Simulation summary

| Formula | System | Functional | Remark | Result |
|---|---|---|---|---|
| F-terminated amorphous SiO2 (4.1 F nm⁻²) | (1-ethyl-1,4-cyclohexadiene)(ethylbenzene)ruthenium adsorbed, 1.45 nm² of surface per supercell | transition-state theory on ωB97M-V//r2SCAN+rVV10 | not checked against measurements; crowded by its periodic images; one patch of a glass that a learned potential made; the slab has a lower form | Arrhenius activation energy of molecular desorption (250 °C) 0.80 eV; log10 of the rate constant of molecular desorption in s⁻¹ (150 °C) 8.6; log10 of the rate constant of molecular desorption in s⁻¹ (250 °C) 10.4; log10 of the rate constant of molecular desorption in s⁻¹ (350 °C) 11.7; log10 of the rate constant of molecular desorption in s⁻¹ (450 °C) 12.5 |
| O-covered TiN(111) (1 ML O in the sites the next N layer would occupy), 1/3 of the O carrying H | dimethylbis(methylcyclopentadienyl)hafnium adsorbed, 1.62 nm² of surface per supercell | transition-state theory on r2SCAN+rVV10 | not checked against measurements | Arrhenius activation energy of molecular desorption (250 °C) 0.96 eV; log10 of the prefactor of molecular desorption in s⁻¹ (250 °C) 17.5; log10 of the rate constant of molecular desorption in s⁻¹ (150 °C) 6.0; log10 of the rate constant of molecular desorption in s⁻¹ (250 °C) 8.2; log10 of the rate constant of molecular desorption in s⁻¹ (350 °C) 9.7; log10 of the rate constant of molecular desorption in s⁻¹ (450 °C) 10.7 |
| bare TiC(100) | tricarbonyl(trimethylenemethane)ruthenium adsorbed on a full inhibitor layer of butanethiol (bound by BuSH → C4H9S* + H*; 2.5 per nm²), 1.21 nm² cell | transition-state theory on r2SCAN+rVV10 | not checked against measurements; with estimated vibrations | Arrhenius activation energy of molecular desorption (250 °C) 0.51 eV; log10 of the prefactor of molecular desorption in s⁻¹ (250 °C) 17.6; log10 of the rate constant of molecular desorption in s⁻¹ (150 °C) 11.4; log10 of the rate constant of molecular desorption in s⁻¹ (250 °C) 12.6 |
| amorphous WO3 with 4.1 OH per nm² (a model of tungsten's native oxide) | (1-ethyl-1,4-cyclohexadiene)(ethylbenzene)ruthenium adsorbed, 1.46 nm² cell | transition-state theory on rev-vdW-DF2//r2SCAN+rVV10 | not checked against measurements; an electron probably moves on adsorption; crowded by its periodic images; one patch of a glass that a learned potential made; the adsorbed molecule is an ion | Arrhenius activation energy of molecular desorption (250 °C) 0.89 eV; log10 of the rate constant of molecular desorption in s⁻¹ (150 °C) 7.2; log10 of the rate constant of molecular desorption in s⁻¹ (250 °C) 9.3; log10 of the rate constant of molecular desorption in s⁻¹ (350 °C) 10.7; log10 of the rate constant of molecular desorption in s⁻¹ (450 °C) 11.6 |
| amorphous Si3N4 functionalized with fluorine at 4.3 atoms/nm² and NH at 4.3 groups/nm² | tetrakis(tert-butoxo)hafnium adsorbed, 1.16 nm² of surface per supercell | transition-state theory on ωB97M-V//r2SCAN+rVV10 | not checked against measurements; crowded by its periodic images; one patch of a glass that a learned potential made; the slab has a lower form | Arrhenius activation energy of molecular desorption (250 °C) 1.30 eV; log10 of the rate constant of molecular desorption in s⁻¹ (150 °C) 5.1; log10 of the rate constant of molecular desorption in s⁻¹ (250 °C) 8.1; log10 of the rate constant of molecular desorption in s⁻¹ (350 °C) 10.1; log10 of the rate constant of molecular desorption in s⁻¹ (450 °C) 11.5 |
| hydroxylated m-ZrO2(-111) surface (4.5 bridging OH/nm²) | MoCl5 adsorbed on a full inhibitor layer of ethanol (bound by EtOH + OH* → C2H5O* + H2O; 4.5 per nm²), 1.33 nm² of surface per supercell | transition-state theory on optB88-vdW//r2SCAN+rVV10 | not checked against measurements; with estimated vibrations | Arrhenius activation energy of molecular desorption (400 °C) 0.63 eV; log10 of the rate constant of molecular desorption in s⁻¹ (250 °C) 10.4; log10 of the rate constant of molecular desorption in s⁻¹ (400 °C) 11.8; log10 of the rate constant of molecular desorption in s⁻¹ (550 °C) 12.7 |
| bare Ru(0001) slab | H2 adsorbed on a full inhibitor layer of 2,2,6,6-tetramethyl-3,5-heptanedione (enol) (bound by Hthd → C11H19O2* + ½ H2; 1.9 per nm²), 1.57 nm² of surface per supercell | transition-state theory on optB88-vdW//r2SCAN+rVV10 | r2SCAN+rVV10 missed its lab check on layers' densities and losses | Arrhenius activation energy of molecular desorption (250 °C) 0.34 eV; log10 of the rate constant of molecular desorption in s⁻¹ (150 °C) 11.1; log10 of the rate constant of molecular desorption in s⁻¹ (250 °C) 11.9; log10 of the rate constant of molecular desorption in s⁻¹ (350 °C) 12.4; log10 of the rate constant of molecular desorption in s⁻¹ (450 °C) 12.8 |
| amorphous Al2O3 surface bearing 7.2 OH groups per nm² | bis(acetylacetonato)dioxomolybdenum adsorbed on a full inhibitor layer of aniline (bound by aniline + OH* → C6H6N* + H2O; 4.5 per nm²), 1.11 nm² of surface per supercell | transition-state theory on optB88-vdW//r2SCAN+rVV10 | not checked against measurements; crowded by its periodic images; one patch of a glass that a learned potential made; the slab has a lower form; with estimated vibrations | Arrhenius activation energy of molecular desorption (250 °C) 0.95 eV; log10 of the rate constant of molecular desorption in s⁻¹ (150 °C) 7.2; log10 of the rate constant of molecular desorption in s⁻¹ (250 °C) 9.4; log10 of the rate constant of molecular desorption in s⁻¹ (350 °C) 10.8 |
| Si(100)-(2×1), with one H on each dimer atom, carrying the product of Si-H* + Ru(EtCp)(dmpd) → Si-Ru(EtCp)* + Hdmpd | H2 adsorbed, 1.18 nm² of surface per supercell | transition-state theory on r2SCAN+rVV10 | not checked against measurements; the reference surface relaxed to a lower form | Arrhenius activation energy of molecular desorption (250 °C) 0.16 eV; log10 of the prefactor of molecular desorption in s⁻¹ (250 °C) 11.8; log10 of the rate constant of molecular desorption in s⁻¹ (150 °C) 9.8; log10 of the rate constant of molecular desorption in s⁻¹ (250 °C) 10.2; log10 of the rate constant of molecular desorption in s⁻¹ (350 °C) 10.5; log10 of the rate constant of molecular desorption in s⁻¹ (450 °C) 10.6 |
| bare Pt(111) slab | MoCl5 adsorbed on a full inhibitor layer of butanal (bound by butanal → C4H7O* + ½ H2; 5.4 per nm²), 1.67 nm² of surface per supercell | transition-state theory on r2SCAN+rVV10 | not checked against measurements; the adsorbed precursor is ionized, so this holds only at about one per cell; the reference layer relaxed to a lower form; with estimated vibrations | Arrhenius activation energy of molecular desorption (400 °C) 0.79 eV; log10 of the prefactor of molecular desorption in s⁻¹ (400 °C) 16.8; log10 of the rate constant of molecular desorption in s⁻¹ (250 °C) 9.2; log10 of the rate constant of molecular desorption in s⁻¹ (400 °C) 10.9; log10 of the rate constant of molecular desorption in s⁻¹ (550 °C) 12.0 |
| uncovered cubic TaN(100) in a distorted form | tetrakis(dimethylamido)hafnium adsorbed, 1.54 nm² of surface per supercell | transition-state theory on rev-vdW-DF2//r2SCAN+rVV10 | not checked against measurements; a structure isn't fully relaxed; includes a rearrangement of the surface; its electronic state is in doubt; the ideal slab's distortion is peculiar to this cell | Arrhenius activation energy of molecular desorption (250 °C) 3.28 eV; log10 of the rate constant of molecular desorption in s⁻¹ (150 °C) -15.3; log10 of the rate constant of molecular desorption in s⁻¹ (250 °C) -7.8; log10 of the rate constant of molecular desorption in s⁻¹ (350 °C) -2.7; log10 of the rate constant of molecular desorption in s⁻¹ (450 °C) 0.9 |
| bare Rh(111) slab | tetrakis(dimethylamido)hafnium adsorbed on a full inhibitor layer of aniline (bound by aniline → C6H6N* + ½ H2; 3.0 per nm²), 0.99 nm² of surface per supercell | transition-state theory on r2SCAN+rVV10 | not checked against measurements; r2SCAN+rVV10's magnetism here may be an artefact; with estimated vibrations | Arrhenius activation energy of molecular desorption (250 °C) 1.00 eV; log10 of the prefactor of molecular desorption in s⁻¹ (250 °C) 19.1; log10 of the rate constant of molecular desorption in s⁻¹ (150 °C) 7.1; log10 of the rate constant of molecular desorption in s⁻¹ (250 °C) 9.4; log10 of the rate constant of molecular desorption in s⁻¹ (350 °C) 11.0 |
| bare Co(0001) slab | MoCl5 adsorbed on a full inhibitor layer of trimethoxy(propyl)silane (bound by Si(nPr)(OMe)3 → SiC6H15O3* + ½ H2; 1.4 per nm²), less one molecule per cell,, 1.47 nm² of surface per supercell | transition-state theory on r2SCAN+rVV10 | not checked against measurements; with estimated vibrations | Arrhenius activation energy of molecular desorption (400 °C) 4.78 eV; log10 of the prefactor of molecular desorption in s⁻¹ (400 °C) 17.9; log10 of the rate constant of molecular desorption in s⁻¹ (250 °C) -28.2; log10 of the rate constant of molecular desorption in s⁻¹ (400 °C) -17.9; log10 of the rate constant of molecular desorption in s⁻¹ (550 °C) -11.4 |
| bare W(110) slab | triethylaluminium adsorbed on a full inhibitor layer of butanethiol (bound by BuSH → C4H9S* + ½ H2; 6.1 per nm²), less one molecule per cell,, 1.48 nm² of surface per supercell | transition-state theory on optB88-vdW//r2SCAN+rVV10 | not checked against measurements; its electronic state is in doubt; the reference layer relaxed to a lower form; with estimated vibrations | Arrhenius activation energy of molecular desorption (250 °C) 0.63 eV; log10 of the rate constant of molecular desorption in s⁻¹ (150 °C) 10.0; log10 of the rate constant of molecular desorption in s⁻¹ (250 °C) 11.5; log10 of the rate constant of molecular desorption in s⁻¹ (350 °C) 12.4 |
| bare Mo(110) slab | MoO2Cl2 adsorbed on a full inhibitor layer of pyridine (bound by pyridine → C5H4N* + ½ H2; 4.6 per nm²), 1.54 nm² of surface per supercell | transition-state theory on r2SCAN+rVV10 | not checked against measurements; it binds more strongly between the inhibitors; the adsorbed precursor is ionized, so this holds only at about one per cell; with estimated vibrations | Arrhenius activation energy of molecular desorption (400 °C) 1.15 eV; log10 of the rate constant of molecular desorption in s⁻¹ (250 °C) 5.3; log10 of the rate constant of molecular desorption in s⁻¹ (400 °C) 7.8; log10 of the rate constant of molecular desorption in s⁻¹ (550 °C) 9.3 |
| amorphous HfO2 surface bearing 6.7 OH groups per nm² | Hf(NO3)4 adsorbed on a full inhibitor layer of bis(dimethylamino)dimethylsilane (bound by SiMe2(NMe2)2 + H* → SiC4H12N* + C2H7N; 1.7 per nm²), 1.19 nm² of surface per supercell | transition-state theory on HSE06-D3(BJ)//r2SCAN+rVV10 | not checked against measurements; one patch of a glass that a learned potential made; with estimated vibrations | Arrhenius activation energy of molecular desorption (250 °C) 0.54 eV; log10 of the rate constant of molecular desorption in s⁻¹ (150 °C) 11.1; log10 of the rate constant of molecular desorption in s⁻¹ (250 °C) 12.4 |
| bare Cu(111) slab | (1-ethyl-1,4-cyclohexadiene)(ethylbenzene)ruthenium adsorbed on a full inhibitor layer of 3-hexyne (bound by hexyne → C6H9* + ½ H2; 2.7 per nm²), less one molecule per cell,, 1.48 nm² of surface per supercell | transition-state theory on rev-vdW-DF2//r2SCAN+rVV10 | not checked against measurements; with estimated vibrations | Arrhenius activation energy of molecular desorption (250 °C) 0.80 eV; log10 of the rate constant of molecular desorption in s⁻¹ (150 °C) 9.5; log10 of the rate constant of molecular desorption in s⁻¹ (250 °C) 11.3; log10 of the rate constant of molecular desorption in s⁻¹ (350 °C) 12.6 |
| rutile SnO2(110) bearing 4.7 on-top (terminal) OH and 4.7 bridging OH per square nanometre | MoCl5 adsorbed, 1.29 nm² of surface per supercell | transition-state theory on HSE06-D3(BJ)//r2SCAN+rVV10 | not checked against measurements; includes a surface proton's move; sensitive to the slab's thickness | Arrhenius activation energy of molecular desorption (250 °C) 2.23 eV; log10 of the rate constant of molecular desorption in s⁻¹ (150 °C) -8.7; log10 of the rate constant of molecular desorption in s⁻¹ (250 °C) -3.6; log10 of the rate constant of molecular desorption in s⁻¹ (350 °C) -0.1; log10 of the rate constant of molecular desorption in s⁻¹ (450 °C) 2.4 |
| amorphous MoO3 with 4.1 × 10¹⁴ OH/cm² (model of Mo native oxide) | dimethylbis(methylcyclopentadienyl)hafnium adsorbed, 1.46 nm² of surface per supercell | transition-state theory on optB88-vdW//r2SCAN+rVV10 | not checked against measurements; one patch of a glass that a learned potential made | Arrhenius activation energy of molecular desorption (250 °C) 1.03 eV; log10 of the rate constant of molecular desorption in s⁻¹ (150 °C) 5.3; log10 of the rate constant of molecular desorption in s⁻¹ (250 °C) 7.6; log10 of the rate constant of molecular desorption in s⁻¹ (350 °C) 9.2; log10 of the rate constant of molecular desorption in s⁻¹ (450 °C) 10.3 |
| disordered RuO2 layer on Ru(0001), with 3.8 OH per nm² (a model of ruthenium's native oxide), carrying the product of O-H* + Mo(NMe2)4 → O-Mo(NMe2)3* + HNMe2 | H2 adsorbed, 1.57 nm² of surface per supercell | transition-state theory on r2SCAN+rVV10 | not checked against measurements; one patch of a glass that a learned potential made; the precursor's own reaction is doubtful | Arrhenius activation energy of molecular desorption (250 °C) 0.00 eV; log10 of the prefactor of molecular desorption in s⁻¹ (250 °C) 12.5; log10 of the rate constant of molecular desorption in s⁻¹ (150 °C) 12.5; log10 of the rate constant of molecular desorption in s⁻¹ (250 °C) 12.5; log10 of the rate constant of molecular desorption in s⁻¹ (350 °C) 12.5; log10 of the rate constant of molecular desorption in s⁻¹ (450 °C) 12.5 |
| pristine C54-TiSi2(001) | dimethylbis(methylcyclopentadienyl)hafnium adsorbed, 1.57 nm² of surface per supercell | transition-state theory on rev-vdW-DF2//r2SCAN+rVV10 | not checked against measurements; includes a rearrangement of the surface; the slab has a lower form | Arrhenius activation energy of molecular desorption (250 °C) 1.44 eV; log10 of the rate constant of molecular desorption in s⁻¹ (150 °C) 1.1; log10 of the rate constant of molecular desorption in s⁻¹ (250 °C) 4.4; log10 of the rate constant of molecular desorption in s⁻¹ (350 °C) 6.6; log10 of the rate constant of molecular desorption in s⁻¹ (450 °C) 8.2 |
| OH-terminated hexagonal La2O3(0001) at a coverage of 10.0 OH nm⁻² | HfCl4 adsorbed on a full inhibitor layer of butanethiol (bound by BuSH + OH* → C4H9S* + H2O; 5.8 per nm²), less one molecule per cell,, 1.20 nm² of surface per supercell | transition-state theory on optB88-vdW//r2SCAN+rVV10 | not checked against measurements; the slab has a lower form; the surface has many forms, and lower ones may exist; with estimated vibrations | Arrhenius activation energy of molecular desorption (250 °C) 0.64 eV; log10 of the rate constant of molecular desorption in s⁻¹ (150 °C) 8.8; log10 of the rate constant of molecular desorption in s⁻¹ (250 °C) 10.3; log10 of the rate constant of molecular desorption in s⁻¹ (350 °C) 11.3 |
| bare Si-Co-Si-terminated CoSi2(111) surface | tricarbonyl(trimethylenemethane)ruthenium adsorbed on a full inhibitor layer of (dimethylamino)trimethylsilane (bound by SiMe3(NMe2) → SiC5H14N* + H*; 2.7 per nm²), less one molecule per cell,, 1.10 nm² of surface per supercell | transition-state theory on r2SCAN+rVV10 | not checked against measurements; with estimated vibrations | Arrhenius activation energy of molecular desorption (250 °C) 0.59 eV; log10 of the prefactor of molecular desorption in s⁻¹ (250 °C) 17.6; log10 of the rate constant of molecular desorption in s⁻¹ (150 °C) 10.5; log10 of the rate constant of molecular desorption in s⁻¹ (250 °C) 11.9; log10 of the rate constant of molecular desorption in s⁻¹ (350 °C) 12.8 |